According to r²SCAN, cristobalite-type NOP (I2_12_12_1) has an electron Frohlich coupling of 1.54, an electron polaron binding of 187 meV, an electron polaron mass of 1.0 m_e, a hole Frohlich coupling of 2.68, a hole polaron binding of 329 meV and a hole polaron mass of 3.8 m_e.
According to r2SCAN+rVV10 and r2SCAN, BaPTe3 (P21/c) has an electron Frohlich coupling of 0.876, an electron polaron binding of 11 meV, an electron polaron mass of 0.67 m_e and a mean longitudinal polar phonon of 12 meV.
According to r²SCAN, Ag2O4SiZn (I-4) has an electron Frohlich coupling of 1.68, an electron polaron binding of 70 meV, an electron polaron mass of 0.45 m_e, a hole Frohlich coupling of 5.03, a hole polaron binding of 219 meV and a mean longitudinal polar phonon of 41 meV.
According to r²SCAN, SrAgSeF (P4/nmm) has an electron Frohlich coupling of 1.74, an electron polaron binding of 45 meV, an electron polaron mass of 0.42 m_e, a hole Frohlich coupling of 3.73, a hole polaron binding of 103 meV and a mean longitudinal polar phonon of 25 meV.
According to r²SCAN, O4SnSr2 (P4_2/ncm) has an electron Frohlich coupling of 2.03, an electron polaron binding of 120 meV, an electron polaron mass of 0.59 m_e, a hole Frohlich coupling of 5.05, a hole polaron binding of 313 meV and a mean longitudinal polar phonon of 57 meV.
At the r2SCAN+rVV10 and r2SCAN level, Mg2Sn2As3P (C2) shows an electron Frohlich coupling of 0.149, an electron polaron binding of 5.3 meV, an electron polaron mass of 0.11 m_e, a hole Frohlich coupling of 0.287, a hole polaron binding of 10 meV and a mean longitudinal polar phonon of 35 meV.
According to r2SCAN+rVV10 and r2SCAN, Rb2S3 (Cmc2_1) has an electron Frohlich coupling of 2.78, an electron polaron binding of 55 meV, an electron polaron mass of 1.3 m_e, a hole Frohlich coupling of 5.70 and a mean longitudinal polar phonon of 19 meV.
At the r²SCAN level, SrMg2V2O8 (I41cd) shows an electron Frohlich coupling of 8.93, a hole Frohlich coupling of 9.96 and a mean longitudinal polar phonon of 49 meV.
At the r²SCAN level, CsK2PdF5 (P4/mbm) shows an electron Frohlich coupling of 30.4 and a mean longitudinal polar phonon of 28 meV.
At the r2SCAN+rVV10 and r2SCAN level, BaGa2Te2Se2 (Cccm) shows an electron Frohlich coupling of 0.919, an electron polaron binding of 19 meV, an electron polaron mass of 0.39 m_e, a hole Frohlich coupling of 1.49, a hole polaron binding of 30 meV and a hole polaron mass of 0.96 m_e.
According to r²SCAN, Ca2HfO4 (Pbam) has an electron Frohlich coupling of 2.54, an electron polaron binding of 182 meV, an electron polaron mass of 1.2 m_e, a hole Frohlich coupling of 5.12, a hole polaron binding of 385 meV and a mean longitudinal polar phonon of 69 meV.
According to r2SCAN+rVV10 and r2SCAN, CuPt-ordered AsIn2P has an electron Frohlich coupling of 0.075, an electron polaron binding of 2.7 meV, an electron polaron mass of 0.043 m_e, a hole Frohlich coupling of 0.217, a hole polaron binding of 7.7 meV and a hole polaron mass of 0.36 m_e.